| compound | space group | system | theory | remark | result |
|---|---|---|---|---|---|
| Rh<sub>3</sub>Ni<sub>5</sub> | No. 65 | - | DFT (PBEsol) | - | electronic DOS in a window of about ±0.4 eV centered on the Fermi energy 1.819 states/eV per atom; DOS spin polarization near E<sub>F</sub> -8.66 %; highest spin magnetic moment among all atomic sites 0.365 μ_B |
| Zr3Rh2AuAl3 | P-62m | neutral Al vacancy, 27-atom cell | HSE06 hybrid DFT | - | electronic DOS in a window of about ±0.4 eV centered on the Fermi energy 0.327 states/eV per atom |
| Mg<sub>7</sub>CuO<sub>8</sub> | No. 123 | - | HSE06 hybrid DFT | doubtful: a missing or small moment may come from starting with too little spin, or none | electronic DOS in a window of about ±0.4 eV centered on the Fermi energy 0.082 states/eV per atom |
| V2SnO6 | P-31m | neutral Li interstitial, 27-atom cell | DFT (PBEsol) | - | electronic DOS in a window of about ±0.4 eV centered on the Fermi energy 0.447 states/eV per atom; DOS spin polarization near E<sub>F</sub> 70.11 %; total magnetization of the cell 6.627 μ_B; highest spin magnetic moment among all atomic sites 0.990 μ_B |
| Y<sub>2</sub>PTe | No. 160 | - | r2SCAN meta-GGA | - | electronic DOS in a window of about ±0.4 eV centered on the Fermi energy 0.424 states/eV per atom |
| L12 TiRh<sub>3</sub> | - | Zr at the Ti position (Zr<sub>Ti</sub>), 12.5% Zr doping | DFT (PBEsol) | - | electronic DOS in a window of about ±0.4 eV centered on the Fermi energy 0.879 states/eV per atom |
| SmTl9Te6 | I4/m | Sb substituting for Te (10-fold site), 16.7% Sb | HSE12s | - | electronic DOS in a window of about ±0.4 eV centered on the Fermi energy 0.419 states/eV per atom; DOS spin polarization near E<sub>F</sub> 17.56 %; total magnetization of the cell 5.461 μ_B; highest spin magnetic moment among all atomic sites 5.941 μ_B |
| CrTa<sub>2</sub>NbC<sub>4</sub> | No. 160 | Mn at the Nb position (Mn<sub>Nb</sub>), 1 in every 4 substituted | r2SCAN+rVV10 | - | electronic DOS in a window of about ±0.4 eV centered on the Fermi energy 0.338 states/eV per atom; DOS spin polarization near E<sub>F</sub> 18.08 %; total magnetization of the cell 12.88 μ_B; highest spin magnetic moment among all atomic sites 3.294 μ_B |
| CrGa<sub>4</sub> | No. 166 | Ti at the Cr position (Ti<sub>Cr</sub>), 1 in every 5 substituted | DFT (PBEsol) | - | electronic DOS in a window of about ±0.4 eV centered on the Fermi energy 0.467 states/eV per atom |
| CrPd<sub>6</sub>Zn | No. 47 | Ni at the Pd position (Ni<sub>Pd</sub>) (next to 2 Cr, 8 Pd and 2 Zn), 1 in every 24 substituted | HSE06 hybrid DFT | - | electronic DOS in a window of about ±0.4 eV centered on the Fermi energy 0.451 states/eV per atom; DOS spin polarization near E<sub>F</sub> -24.11 %; highest spin magnetic moment among all atomic sites 3.730 μ_B |
| InCoSb | F-43m | - | rev-vdW-DF2 | - | electronic DOS in a window of about ±0.4 eV centered on the Fermi energy 0.726 states/eV per atom |
| CuAl2-type AgIn<sub>2</sub> | - | Ni at the In position (Ni<sub>In</sub>), 1 in every 16 substituted | DFT-LDA | - | electronic DOS in a window of about ±0.4 eV centered on the Fermi energy 0.407 states/eV per atom |
| Sr<sub>2</sub>CaPt<sub>4</sub>Ga<sub>3</sub> | No. 21 | - | HSE06 hybrid DFT | - | electronic DOS in a window of about ±0.4 eV centered on the Fermi energy 0.371 states/eV per atom |
| Zr3ZnIn2 | P4/mmm | neutral O interstitial, 24-atom cell | optPBE-vdW | - | electronic DOS in a window of about ±0.4 eV centered on the Fermi energy 0.679 states/eV per atom |
| Ti<sub>3</sub>Zn<sub>3</sub>N | No. 227 | B at the N position (B<sub>N</sub>), 1 in every 4 substituted | r2SCAN+D3(BJ) | - | electronic DOS in a window of about ±0.4 eV centered on the Fermi energy 0.675 states/eV per atom |
| GeSi<sub>6</sub>C<sub>6</sub>Sn | No. 8 | neutral missing Si atom (v<sub>Si</sub>) (site 5 of 6), supercell of 28 atoms | r2SCAN+SOC | - | electronic DOS in a window of about ±0.4 eV centered on the Fermi energy 0.031 states/eV per atom |